Calculated properties

Calculations on amorphous HfO₂ with one added Ca atom (charge state q = +2, lowest-energy site per supercell, averaged over supercells) with r²SCAN (remark: this method missed its lab check; a learned potential made the glass) yield a distance from Ca to its nearest atom of 2.25 Å.